{"formula": "Al2SnGeP4", "sg": "#38", "case": "Amm2 atomic arrangement with 100% mixed pairs", "xc": "r2SCAN", "energy of formation [eV/atom]": -0.21}
{"formula": "SnZr4C2Sb", "sg": "#187", "case": "under an applied pressure of 9 GPa", "xc": "r2SCAN", "lattice constant a [Å]": 3.343, "lattice constant c [Å]": 14.10, "density [g/cm³]": 7.657, "mean distance to the nearest neighbour [Å]": 2.467, "shortest distance from C to its first shell of neighbours [Å]": 2.290, "longest distance from C to its first shell of neighbours [Å]": 2.294}
{"formula": "AgAuAl", "sg": "Fmm2", "xc": "r2SCAN", "lattice constant a [Å]": 4.675, "lattice constant b [Å]": 4.679, "lattice constant c [Å]": 8.985, "density [g/cm³]": 11.21, "mean distance to the nearest neighbour [Å]": 2.712}
{"formula": "AlBiCu2Se4", "sg": "#121", "xc": "SevenNet-0 (machine-learned potential)", "bulk modulus [GPa]": 49}